First-principles data

According to r2SCAN, Cu2ZnSiS4 (Pmn21) (at 10 GPa) has a maximum first-shell Cu–neighbour separation r$_{max}$ of 2.225 Å and a ΔV/V of -8.868 %.
At the PET-OMat-S (machine-learned potential) level, Rb2NaLiS2 (P-4m2) (remark: without LO-TO splitting) shows a maximum zone-center phonon frequency (no LO-TO splitting) of 289 cm^-1.
At the r²SCAN+rVV10 level, CaZn$_2$PBr$_3$ (No. 6) shows a cell volume per atom of 26.8 Å³/atom.
According to r2SCAN, SrVO$_2$ (No. 166) (remark: not the ground state; without LO-TO splitting) has a maximum zone-center phonon frequency (no LO-TO splitting) of 450 cm^-1.
At the PBEsol level, Sc$_2$Cu$_3$RhSi$_4$ (No. 21) shows a compression modulus of 143 GPa.
According to PBEsol, ZrMoC (No. 157) has an average DOS within approximately ±0.2 eV of the Fermi level of 0.641 states/eV per atom.
At the r2SCAN level, CrB-type CaSi (No. 63) (-3% uniaxial strain along [100], other dimensions held) shows an average DOS within approximately ±0.2 eV of the Fermi level of 0.387 states/eV per atom, an average electron speed at the Fermi level of 4.066 10⁵ m/s, a Drude plasma energy ħω_p averaged over directions of 2.969 eV, a direction-averaged ρλ of 27.76 10⁻¹⁶ Ω m², a strain-induced change in total energy of 7.242 meV per atom and a uniaxial stress (+ tensile, − compressive) of -3.325 GPa.
At the HSE06 level, InSb3N2As2 (P3m1) (remark: without LO-TO splitting) shows a maximum zone-center phonon frequency (no LO-TO splitting) of 566 cm^-1.